Calculated properties

formula, symmetry, method, remark, energy of mixing from Sn3Ge3N8 and Sn3Ge3P8 in the P-6 structure [meV/atom]
Sn₃Ge₃P₇N, "P6̄, #174", revPBE, doubtful: it includes the strain energy of another functional's geometry, -30.28